We ran transition-state theory on optB88-vdW//r2SCAN+rVV10 on the reaction Ru(tmm)(CO)3 → C7H5O3Ru* + H* (by C-H scission; Ru(tmm)(CO)3 = tricarbonyl(trimethylenemethane)ruthenium) at a full inhibitor layer of butylsilane (bound by SiH3(nBu) → SiC4H10* + H2; 6.3 per nm²), less one molecule per cell, on bare Ru(0001) surface (1.57 nm² supercell, gas pressure 10 Pa) (remark: not checked against measurements; from a constrained structure, not a true saddle; the final products' energy is unknown; the inhibitors move aside, over an unknown barrier; the reference layer relaxed to a lower form; with estimated vibrations) and found that its log10 of net reaction events per site per second at 150 °C, disregarding competing reactions is -57.2, its log10 of net reaction events per site per second at 250 °C, disregarding competing reactions is -46.5 and its log10 of net reaction events per site per second at 350 °C, disregarding competing reactions is -39.2.
We ran transition-state theory on rev-vdW-DF2//r2SCAN+rVV10 on the reaction HfCp(NMe2)3 → Hf(C5H5)(NMe2)2* + NMe2* (HfCp(NMe2)3 = (cyclopentadienyl)tris(dimethylamido)hafnium) on F-terminated amorphous HfO2 (6.7 F nm⁻²) (1.19 nm² supercell, gas pressure 10 Pa) (remark: this method missed its lab check on sticking probabilities; a higher saddle may lie on the way; no saddle was found; one patch of a glass that a learned potential made; the product can fall back, so it assumes a further step that takes 1 s; the slab has a lower form) and found that its log10 of net reaction events per site per second at 150 °C, disregarding competing reactions is 4.1, its log10 of net reaction events per site per second at 250 °C, disregarding competing reactions is 0.8, its log10 of net reaction events per site per second at 350 °C, disregarding competing reactions is -2.0 and its log10 of net reaction events per site per second at 450 °C, disregarding competing reactions is -4.1.
We ran transition-state theory on HSE06-D3(BJ)//r2SCAN+rVV10 on the reaction N-H* + RuCp2 → N-Ru(C5H5)* + CpH (RuCp2 = bis(cyclopentadienyl)ruthenium) on (101) surface of α-cristobalite SiO2 at a coverage of 4.9 NH2 nm⁻² (1.63 nm² supercell, gas pressure 10 Pa) (remark: r2SCAN+rVV10 missed its lab check on sticking probabilities; a higher saddle may lie on the way; the slab has a lower form; the surface is metastable, as it has a lower form) and found that its log10 of net reaction events per site per second at 150 °C, disregarding competing reactions is -22.2, its log10 of net reaction events per site per second at 250 °C, disregarding competing reactions is -17.9, its log10 of net reaction events per site per second at 350 °C, disregarding competing reactions is -15.0 and its log10 of net reaction events per site per second at 450 °C, disregarding competing reactions is -12.9.
When the reaction MoF6 → MoF5* + F* on TiN(111), with a full layer of NH in the places of the next N (0.93 nm² cell, gas at 10 Pa) is calculated with transition-state theory on optB88-vdW//r2SCAN+rVV10 (remark: r2SCAN+rVV10 missed its lab check on sticking probabilities; a structure isn't fully relaxed; crowded by its periodic images; the adsorbed molecule is an ion; the product can fall back, so it assumes a further step that takes 1 s), the log10 of net reaction events per site per second at 150 °C, disregarding competing reactions is -6.3, the log10 of net reaction events per site per second at 250 °C, disregarding competing reactions is -5.2, the log10 of net reaction events per site per second at 350 °C, disregarding competing reactions is -4.4 and the log10 of net reaction events per site per second at 450 °C, disregarding competing reactions is -3.8.
When the reaction HfCp(OMe)3 → C8H13HfO3* + H* (by C-H scission; HfCp(OMe)3 = (cyclopentadienyl)trimethoxohafnium) at a full inhibitor layer of aniline (bound by aniline → C6H6N* + ½ H2; 2.7 per nm²) on bare W(110) surface (1.48 nm² supercell, gas pressure 10 Pa) is calculated with transition-state theory on r2SCAN+rVV10 (remark: not checked against measurements; assumes that the H is carried off; with estimated vibrations), the log10 of net reaction events per site per second at 150 °C, disregarding competing reactions is -7.4, the log10 of net reaction events per site per second at 250 °C, disregarding competing reactions is -7.4 and the log10 of net reaction events per site per second at 350 °C, disregarding competing reactions is -7.4.
When the reaction [C6H5N]H* + Ta(NMe2)5 → [C6H5N]Ta(NMe2)4* + HNMe2 (Ta(NMe2)5 = pentakis(dimethylamido)tantalum) at a full inhibitor layer of aniline (bound by aniline → C6H6N* + ½ H2; 5.4 per nm²) on bare Cu(111) (1.48 nm² cell, gas at 10 Pa) is calculated with transition-state theory on rev-vdW-DF2//r2SCAN+rVV10 (remark: not checked against measurements; a lower path may exist; an inhibitor lifts off the surface, over an unknown barrier; from a constrained structure, not a true saddle; includes a rearrangement of the surface; its electronic state is in doubt; the final products' energy is unknown; with estimated vibrations), the log10 of net reaction events per site per second at 150 °C, disregarding competing reactions is -93.3, the log10 of net reaction events per site per second at 250 °C, disregarding competing reactions is -75.8 and the log10 of net reaction events per site per second at 350 °C, disregarding competing reactions is -63.9.